According to r²SCAN, La3CuO5 in Pm has a volume per atom of 17.5 A^3/atom.

At the PBEsol level, LaPtAgSn2 in P4/nmm shows a density ρ of 9.84 g/cm3 and a DOS at EF of 0.38 per eV per atom.

According to r²SCAN, Li2La3Rh7 in R-3m has a density ρ of 8.98 g/cm3, a decomposition energy (negative if stable) of 38 meV per atom, a cohesive energy of the solid of 4.96 eV atom⁻¹ and a DOS at EF of 0.69 per eV per atom.

At the HSE06 level, Na2Cu4S3 in C2/m shows a calculated band-gap energy of 0.78 eV.